First-principles data

According to PBEsol, a cubic GaCoRhMn(110) slab [F-43m, No. 216] (thickness t = 4.1 Å) has a work function of 4.72 eV.

According to HSE06, a tetragonal Zn2IrTa(100) slab [I-4m2, No. 119] (thickness t = 6.3 Å) has a work function of 4.60 eV.

At the PBEsol+D3(BJ) level, a rhombohedral Zn4Cu2Mg(0001) slab [R-3m, No. 166] (thickness t = 12.4 Å) shows a work function of 4.01 eV.

According to r2SCAN+SOC, the (110) surface of MoRh [P4/mmm] (7.7 Å film) has a work function of 4.51 eV.

At the optPBE-vdW level, the (110) surface of CrMn2Co [P4/mmm] (6.0 Å film) (remark: doubtful) shows a work function of 4.94 eV.

According to HISS+SOC, a (101)-oriented slab of Al4Pt4Ba (~8 Å thick, indexed on the ordered crystal's axes, outermost Al replaced by Ga) has a work function of 4.35 eV.

According to HISS, a tetragonal GaPt8(110) slab [I4/mmm, No. 139] (thickness t = 11.7 Å) has a work function of 5.60 eV.

According to TASK, a tetragonal FeCo2(101) slab [I4/mcm, No. 140] (thickness t = 8.6 Å) has a work function of 3.49 eV.

According to HSE06+D3(BJ), a sheet of Sc3CF3 [R-3] (2 layers) has a work function of 3.00 eV.

According to PBEsol, a hexagonal Pd2IrLa3Mg3(10-10) slab [P-62m, No. 189] (thickness t = 13.0 Å) has a work function of 2.87 eV.

According to r2SCAN+SOC, a tetragonal Au4RhY5(101) slab [P4/mmm, No. 123] (thickness t = 10.3 Å) has a work function of 3.64 eV.

According to HSE06, a tetragonal Sc5As4Se(110) slab [I4/m, No. 87] (thickness t = 12.1 Å) has a work function of 3.66 eV.

According to PBEsol, a rock-salt GaTe(001) slab (thickness t = 8.7 Å) has a work function of 4.74 eV.

At the r2SCAN level, the (010) surface of Fe4Pd3Ni [C2/m] (6.8 Å film) shows a work function of 4.23 eV.

At the BEEF-vdW level, a hexagonal Ga5Ba(10-10) slab [P6/mmm, No. 191] (thickness t = 7.9 Å) shows a work function of 4.11 eV.

According to r2SCAN, a tetragonal SnTaTi(001) slab [I4/mmm, No. 139] (thickness t = 7.3 Å) has a work function of 4.13 eV.

According to HSE06, a (001)-oriented slab of NiPd2 (~12 Å slab cut parallel to the {110} planes of the cubic parent structure) has a work function of 4.23 eV.

At the LDA level, the (001) surface of RhAsTe [P213] (9.2 Å film) shows a work function of 5.03 eV.

At the BEEF-vdW level, a monoclinic Ga4YMg2(001) slab [C2/c, No. 15] (thickness t = 14.4 Å) shows a work function of 4.02 eV.

According to v2-sregTM, a tetragonal Fe5Cr2(101) slab [I4/mmm, No. 139] (thickness t = 8.4 Å) (remark: doubtful) has a work function of 4.02 eV.

At the HSE06 level, a MoSi2-type PdTi2(101) slab (thickness t = 11.8 Å) shows a work function of 3.18 eV.

According to HSE06, a tetragonal Sc4Y5Mg(110) slab [P4/mmm, No. 123] (thickness t = 9.7 Å) has a work function of 2.80 eV.

According to PBEsol, a tetragonal AgCaSr(100) slab [I4mm, No. 107] (thickness t = 9.5 Å) has a work function of 3.08 eV.

According to TM, a trigonal Au2MgSrGe2(11-20) slab [P-3m1, No. 164] (thickness t = 11.1 Å) has a work function of 3.86 eV.

According to PBEsol, an orthorhombic RuTa5(010) slab [Cmmm, No. 65] (thickness t = 6.8 Å) has a work function of 4.91 eV.

According to HSE06, a tetragonal Ni2WTi3(110) slab [P4/mmm, No. 123] (thickness t = 6.6 Å) has a work function of 4.31 eV.

According to r2SCAN, a cubic FeMn2Ge(110) slab [F-43m, No. 216] (thickness t = 6.0 Å) (remark: doubtful) has a work function of 4.13 eV.

According to MS0, the (110) surface of Ti3WRu2 [P4/mmm] (8.7 Å film) has a work function of 4.60 eV.

At the HSEsol level, a tetragonal Co2CaSi2(100) slab [I4/mmm, No. 139] (thickness t = 11.5 Å) shows a work function of 4.07 eV.

At the optB88-vdW level, an orthorhombic Mo3Nb2Si10(010) slab [Fmmm, No. 69] (thickness t = 8.0 Å) shows a work function of 4.36 eV.

According to r2SCAN, a tetragonal AlCo2Mo(110) slab [P4/mmm, No. 123] (thickness t = 5.7 Å) has a work function of 4.67 eV.

At the HSE06 level, a monoclinic TaO2(001) slab [P21/c, No. 14] (thickness t = 7.6 Å) shows a work function of 4.40 eV.